First-principles data

[1-100]-tilt (11-22) symmetric grain boundary in hexagonal close-packed rhenium by r²SCAN (remark: not checked against measurements) → work of separation from the relaxed surface energies of the pristine crystal 6.84 J/m², bulk cleavage energy on the grain boundary planes 7.42 J/m²
Σ21 (541)[-111] symmetric tilt grain boundary in bcc Nb by r²SCAN (remark: not checked against measurements; may depend on the cell's size) → work of separation from the relaxed surface energies of the pristine crystal 3.83 J/m²
Σ83 (119)[1-10] symmetric tilt grain boundary in diamond-cubic Si by r²SCAN (remark: not checked against measurements; a lower structure may exist; may depend on the cell's size) → work of separation from the relaxed surface energies of the pristine crystal 3.34 J/m²
Σ13 coincidence site lattice (431)[-111] symmetric tilt boundary in body-centred cubic Fe by r²SCAN (remark: not checked against measurements; r2SCAN probably overstates its magnetism) → work of separation from the relaxed surface energies of the pristine crystal 3.92 J/m²
(-211) twinning interface in monoclinic ZrO2 by r²SCAN (remark: not checked against measurements; a lower structure may exist) → work of separation from the relaxed surface energies of the pristine crystal 1.53 J/m²
Σ11 (77-1)/(-5-57)[1-10] asymmetric tilt grain boundary in rock-salt TiN by r²SCAN (remark: not checked against measurements) → work of separation from the relaxed surface energies of the pristine crystal 3.84 J/m², bulk cleavage energy on the grain boundary planes 6.29 J/m²
Σ3 [1-10] asymmetric tilt grain boundary joining the (55-1) and (117) planes in rocksalt HfN by r²SCAN (remark: not checked against measurements) → work of separation from the relaxed surface energies of the pristine crystal 3.44 J/m², bulk cleavage energy on the grain boundary planes 4.51 J/m²
the Σ29 (730)[001] symmetric tilt grain boundary in bcc Ta by r²SCAN (remark: not checked against measurements) → work of separation from the relaxed surface energies of the pristine crystal 3.85 J/m², bulk cleavage energy on the grain boundary planes 5.48 J/m²
(30-32) TB in WC (WC type) by r²SCAN (remark: not checked against measurements) → work of separation from the relaxed surface energies of the pristine crystal 4.40 J/m², bulk cleavage energy on the grain boundary planes 7.96 J/m²
beta-Ga2O3 (-112) twin GB by r²SCAN (remark: not checked against measurements) → work of separation from the relaxed surface energies of the pristine crystal 3.38 J/m², bulk cleavage energy on the grain boundary planes 4.04 J/m²
the Σ51 (551)[1-10] symmetric tilt grain boundary in fcc Au by r²SCAN (remark: not checked against measurements; a lower structure may exist) → work of separation from the relaxed surface energies of the pristine crystal 1.77 J/m²
the (22-49)[1-100] symmetric tilt grain boundary in hcp Ru by r²SCAN (remark: not checked against measurements) → work of separation from the relaxed surface energies of the pristine crystal 4.76 J/m², bulk cleavage energy on the grain boundary planes 6.97 J/m²
Σ13 (320)[001] symmetric tilt grain boundary in β-Sn by r²SCAN (remark: not checked against measurements; r2SCAN puts another bulk phase lower; may depend on the cell's size) → work of separation from the relaxed surface energies of the pristine crystal 0.75 J/m²
Σ59 (7-13)[11-2] symmetric tilt grain boundary in rock-salt TiC by r²SCAN (remark: not checked against measurements) → work of separation from the relaxed surface energies of the pristine crystal 4.07 J/m², bulk cleavage energy on the grain boundary planes 6.50 J/m²
the (221) twin boundary in monoclinic HfO2 by r²SCAN (remark: not checked against measurements) → work of separation from the relaxed surface energies of the pristine crystal 2.20 J/m², bulk cleavage energy on the grain boundary planes 3.91 J/m²
the Σ3 (110)/(114)[1-10] asymmetric tilt grain boundary in rock-salt TaC by r²SCAN (remark: not checked against measurements) → work of separation from the relaxed surface energies of the pristine crystal 4.58 J/m², bulk cleavage energy on the grain boundary planes 6.10 J/m²
fcc Al with a Σ19 (532)[-111] symmetric tilt grain boundary by r²SCAN (remark: not checked against measurements) → work of separation from the relaxed surface energies of the pristine crystal 1.51 J/m², bulk cleavage energy on the grain boundary planes 2.16 J/m²
Σ43 (335)[1-10] symmetric tilt grain boundary in bcc W by r²SCAN (remark: not checked against measurements) → work of separation from the relaxed surface energies of the pristine crystal 5.57 J/m², bulk cleavage energy on the grain boundary planes 7.71 J/m²
Σ9 (114)[1-10] symmetric tilt grain boundary in rock-salt MgO by r²SCAN (remark: not checked against measurements) → work of separation from the relaxed surface energies of the pristine crystal 2.96 J/m², bulk cleavage energy on the grain boundary planes 5.36 J/m²
the (40-45) twin boundary in WC-type TaN by r²SCAN (remark: not checked against measurements; a lower structure may exist) → work of separation from the relaxed surface energies of the pristine crystal 4.30 J/m²
(221)[1-10] symmetrical tilt grain boundary in SnO2 with the rutile structure by r²SCAN (remark: not checked against measurements) → work of separation from the relaxed surface energies of the pristine crystal 1.97 J/m², bulk cleavage energy on the grain boundary planes 3.65 J/m²
the Σ5 (430)/(100)[001] asymmetric tilt grain boundary in diamond-cubic Ge by r²SCAN (remark: not checked against measurements) → work of separation from the relaxed surface energies of the pristine crystal 2.45 J/m², bulk cleavage energy on the grain boundary planes 2.80 J/m²
the Σ21 (111) twist grain boundary in fluorite NiSi2 by r²SCAN (remark: not checked against measurements) → work of separation from the relaxed surface energies of the pristine crystal 1.54 J/m², bulk cleavage energy on the grain boundary planes 2.27 J/m²
(20-23)[1-210] symmetric tilt grain boundary in AlB2-type TiB2 by r²SCAN (remark: not checked against measurements) → work of separation from the relaxed surface energies of the pristine crystal 3.81 J/m², bulk cleavage energy on the grain boundary planes 7.25 J/m²
(31-42) TB in h.c.p. Zr by r²SCAN (remark: not checked against measurements; r2SCAN puts another bulk phase lower; may depend on the cell's size; the boundary is a wide layer) → work of separation from the relaxed surface energies of the pristine crystal 2.96 J/m²
the (40-43) twin boundary in WC-type MoP by r²SCAN (remark: not checked against measurements) → work of separation from the relaxed surface energies of the pristine crystal 2.60 J/m², bulk cleavage energy on the grain boundary planes 4.35 J/m²
Σ51 (117)[1-10] symmetric tilt grain boundary in diamond-cubic C by r²SCAN (remark: not checked against measurements; a lower structure may exist) → work of separation from the relaxed surface energies of the pristine crystal 8.06 J/m²
Σ61 (650)[001] symmetric tilt grain boundary in fcc Ir by r²SCAN (remark: not checked against measurements) → work of separation from the relaxed surface energies of the pristine crystal 4.98 J/m², bulk cleavage energy on the grain boundary planes 6.42 J/m²